Simulation summary

IrAsP (P2$_1$/c, #14) was studied in r²SCAN + SOC, where its valence-band spin splitting equals 0.00 meV, its valence-band spin-splitting coefficient α equals 0.00 eV Å, its conduction-band spin splitting equals 0.00 meV and its conduction-band spin-splitting constant α equals 0.00 eV Å.
Within r²SCAN + SOC, C13H7CdNO5 (P-1, triclinic) is found to have a valence-band spin splitting of 0.00 meV, a valence-band spin-splitting coefficient α of 0.00 eV Å, a conduction-band spin splitting of 0.00 meV and a conduction-band spin-splitting constant α of 0.00 eV Å.